First-principles data

According to r2SCAN meta-GGA, Pr2MgIrO6 [P21/c] has a formation energy of -2.71 eV/atom.
According to r2SCAN meta-GGA, Y6GaP2Se3 [C2/m] has a formation energy of -1.82 eV/atom.
At the r2SCAN+rVV10 level, La3SnS2 [Immm] shows a formation energy of -1.91 eV/atom.
According to r2SCAN+rVV10, Li2InGaSe4 [I-4] has a formation energy of -1.03 eV/atom.